Calculated properties

Task: estimate the r2SCAN result for diffusion of interstitial B in WSi2 (I4/mmm, tetragonal) (at the energy maximum along the 3D migration pathway, 2 Si and 2 W around B, host Si pushed off regular sites).
Answer: shortest B-Si interatomic distance 1.79 Å, shortest B-W interatomic distance 2.08 Å, distance from B to the nearest ideal Si lattice site (vacant) 0.95 Å and boron hopping distance 2.39 Å

Task: estimate the r2SCAN result for a (011) twin boundary containing interstitial B atoms in TiSi2 (Strukturbericht C54) (areal solute density 0.88 atoms/nm², lattice parameters ordered a < b < c).
Answer: d_min(B-Si) 2.01 Å, d_min(B-Ti) 2.48 Å, net atomic charge of the B solute from Bader analysis -2.29 e and Δδn (normal expansion, relative to clean GB) 0.03 Å

Q: What does r2SCAN give for boron on the Si sublattice at the Σ11 (113)[1-10] symmetric tilt grain boundary in fluorite CoSi2 (2.13 solute atoms/nm²)?
A: The d_min(B-Si) is 2.04 Å, the d_min(B-Co) is 2.10 Å and the Δδn (normal expansion, relative to clean GB) is -0.11 Å.

Task: estimate the r2SCAN result for B_Si at the (112)[1-10] STGB in C11b MoSi2 (1.22 solute atoms/nm²).
Answer: d_min(B-Si) 2.08 Å, d_min(B-Mo) 2.25 Å, net atomic charge of the B solute from Bader analysis -0.97 e and Δδn (normal expansion, relative to clean GB) -0.11 Å

Q: What does PBE0-D3(BJ) give for gaseous [B(SiH3)3]2?
A: The closest B-Si separation between the central atom and its ligands is 1.950 Å, the max. B-Si bond length (central atom to ligand) is 2.080 Å, the IAO atomic charge at the B centre is -0.73 e, the net Bader charge on the B center is -0.97 e and the distance between the two central atoms is 1.859 Å.